First-principles data

Cr₂Si in No. 164 was studied in r2SCAN meta-GGA (remark: doubtful: it includes the strain energy of another functional's geometry), where its E_f equals -0.1 eV atom⁻¹. Within SevenNet-0 (machine-learned potential), BiAlO₃ in No. 140 is found to have an E_f of -2.1 eV atom⁻¹. Within DFT (PBEsol), Sr₃ZrRuO₇ in No. 107 is found to have an E_f of -2.6 eV atom⁻¹. Within revPBE, LiMg₁₄Ga in No. 38 (remark: doubtful: it includes the strain energy of another functional's geometry) is found to have an E_f of 0.0 eV atom⁻¹. Within DFT-LDA, GeYSbS4 in I-4m2 (remark: doubtful: it includes the strain energy of another functional's geometry) is found to have an E_f of -0.9 eV atom⁻¹. Within rev-vdW-DF2, ordered TiS₁.₂₅Se₀.₇₅ in No. 156 (P3m1 ordered phase, 25% dissimilar pairs) (remark: doubtful: it includes the strain energy of another functional's geometry) is found to have an E_f of -1.2 eV atom⁻¹. Within DFT (PBEsol), YSc₅N₆ in No. 10 is found to have an E_f of -2.0 eV atom⁻¹. GdRe4P12 in Im-3 was studied in PBE+U, where its E_f equals -0.3 eV atom⁻¹. Ba2TiSnO6 in Fm-3m was studied in DFT (PBE), where its E_f equals -2.7 eV atom⁻¹. Within DFT-LDA, Au₃Cu₃Sn₅Sb in No. 156 (remark: doubtful: it includes the strain energy of another functional's geometry) is found to have an E_f of -0.1 eV atom⁻¹. ZrSiSe (zirconium silicon selenide) in No. 129 was studied in r2SCAN+rVV10 (remark: doubtful: it includes the strain energy of another functional's geometry), where its E_f equals -1.2 eV atom⁻¹. Within MACE-MPA-0 (machine-learned potential), La₂YTaO₇ in No. 65 is found to have an E_f of -3.5 eV atom⁻¹. Within r2SCAN meta-GGA, BaMg₂Pb in No. 123 is found to have an E_f of -0.1 eV atom⁻¹. InGa3Al2P6 in Cm was studied in DFT (PBEsol), where its E_f equals -0.4 eV atom⁻¹. MnFe₂CoGe₂ in No. 156 was studied in SevenNet-l3i5 (machine-learned potential), where its E_f equals -0.2 eV atom⁻¹. In₃As₂Sb in No. 156 was studied in WC, where its E_f equals -0.1 eV atom⁻¹. BaAl₂HfO₆ in No. 155 was studied in MACE-MPA-0 (machine-learned potential), where its E_f equals -3.0 eV atom⁻¹. AgCuSnBi in P3m1 was studied in DFT (PBEsol), where its E_f equals 0.0 eV atom⁻¹. Within DFT (PBE), B₁₃Ge₂ in No. 166 is found to have an E_f of 0.3 eV atom⁻¹. MoCoSi₄ in No. 166 was studied in MACE-MPA-0 (machine-learned potential), where its E_f equals -0.2 eV atom⁻¹. Within DFT (PBE), AgCu₂Sn in No. 6 is found to have an E_f of 0.0 eV atom⁻¹. Within DFT-LDA, PbAs₂CSe₅ in No. 156 is found to have an E_f of 0.4 eV atom⁻¹. Within r2SCAN meta-GGA, Sn₂Zn₃As₂O₂ in No. 139 is found to have an E_f of -0.5 eV atom⁻¹. Within DFT (PBEsol), InGaAlSb₃ in No. 8 (input geometry with Cm symmetry, configuration 2) is found to have an E_f of -0.1 eV atom⁻¹. ordered Ge₀.₂₅Si₀.₇₅ in No. 5 was studied in DFT (PBEsol) (remark: doubtful: it includes the strain energy of another functional's geometry), where its E_f equals 0.1 eV atom⁻¹. ordered Mg₀.₃₇₅Zn₀.₆₂₅O in No. 6 was studied in DFT (PBEsol), where its E_f equals -2.0 eV atom⁻¹. Within r2SCAN+rVV10, MgTiSe3 in Cm (remark: doubtful: it includes the strain energy of another functional's geometry) is found to have an E_f of -1.2 eV atom⁻¹. KCu₄S₃ in No. 123 was studied in PET-OMat-S (machine-learned potential), where its E_f equals -0.4 eV atom⁻¹. Within DFT-LDA, Pb₂ZrTiO₆ (lead zirconate titanate 50/50) in No. 25 is found to have an E_f of -2.7 eV atom⁻¹. Within PET-OMAD-S (machine-learned potential), GaTe in F-43m (remark: doubtful: it includes the strain energy of another functional's geometry) is found to have an E_f of 0.0 eV atom⁻¹. When GaTe (C2/m) is measured, the formation enthalpy is -78 kJ/mol (298 K, calorimetry). MgZn₅O₆ in No. 156 was studied in DFT (PBE), where its E_f equals -1.6 eV atom⁻¹. Within MACE-MPA-0 (machine-learned potential), GeSi3O8 in C2/m is found to have an E_f of -2.5 eV atom⁻¹.